DFT results

Crystal & Symmetry & Method & Mean atomic volume [Å3/atom] \\
\hline
HfZrMoN₃ & P3m1, no. 156 & r²SCAN & 11.2 \\